Computed values

HSE06 hybrid DFT gives Zn_Al (next to 4 N) in Al3N2As (space group P63mc) (1 out of 24) an energy of substitution of 0.65 eV. r2SCAN meta-GGA gives the (11-20) surface of PbSnTe2 (space group R-3m) (9.0 Å film) a mean distance to the closest neighbouring atom of 3.005 Å, a slab thickness between the outermost nuclei of 7.135 Å and a minimum nearest-neighbour distance of 2.959 Å. r2SCAN meta-GGA gives Mg_Cd^{×} (site 1 of 5) in Mg2Cd5STe6 (space group Cm) (28-atom supercell, referenced to the pure elements) a formation enthalpy of -1.24 eV. HSE06 hybrid DFT predicts that V_F^{×} in a sheet of ZrP2O6F2 (33-atom simulation cell) (remark: doubtful) has a conduction band minimum below the vacuum level of 3.97 eV.